1. BiZr3 (space group No. 223): r2SCAN meta-GGA net magnetic moment μ 0.00 μB/atom
2. Nb2TiB4 (space group No. 71): r2SCAN meta-GGA net magnetic moment μ 0.00 μB/atom
3. AlBaGeH (space group No. 156): HSE06 hybrid DFT computed energy band gap 1.21 eV
4. Na2Bi3In3O12 (space group R3), temperature: 300: Boltzmann equation in PET-MAD, on a structure that the potential relaxed and DFT didn't average κL at room temperature (MLIP, BTE) 2.45 W/(m K), lattice contribution to the thermal conductivity at room temperature, maximum over all directions (Boltzmann transport, machine-learnt potential) 2.69 W/(m K), MLIP-BTE phonon thermal conductivity at room temperature, minimised over all directions 1.96 W/(m K), ratio of maximum to minimum directional lattice thermal conductivity at room temperature from the Boltzmann transport equation with a machine learning interatomic potential 1.37, orientation-averaged phonon thermal conductivity at room temperature excluding phonon-isotope scattering (BTE with MLIP force constants) 2.45 W/(m K), MLIP-BTE average phonon linewidth normalized by frequency at room temperature 4.9 %